1. Ba$_{2}$Cu$_{2}$HfSe$_{4}$S (Cm): SOGGA ΔH$_{mix}$ relative to Ba$_{2}$Cu$_{2}$HfS$_{5}$ (C2/m) and Ba$_{2}$Cu$_{2}$HfSe$_{5}$ (C2/m) 7.802 meV per atom
2. Ba$_{2}$Cu$_{2}$HfSe$_{3}$S$_{2}$ (C2/m): HSE06 (remark: doubtful: it includes the strain energy of another functional's geometry) ΔH$_{mix}$ relative to Ba$_{2}$Cu$_{2}$HfS$_{5}$ (C2/m) and Ba$_{2}$Cu$_{2}$HfSe$_{5}$ (C2/m) 4.785 meV per atom